Computed values

trigonal Al₃Cu₃S₅Se (space group P31m, #157)
functional: PET-OMat-S (machine-learned potential)
remark: without LO-TO splitting
highest-frequency Γ mode without LO–TO splitting: 429 1/cm